First-principles data

Task: estimate the DFT (PBEsol) result for hexagonal Ta₃Al₃C₅ (space group P6₃/mmc, no. 194).
Answer: cell volume per atom 11.0 Å³ per atom

Q: What does DFT (PBEsol) give for a sheet of ordered W₀.₅Mo₀.₅S₁.₅Se₀.₅ (uniaxially strained in-plane by -1.6%, normal to a shortest lattice vector) (remark: doubtful)?
A: The ionization energy is 5.83 eV.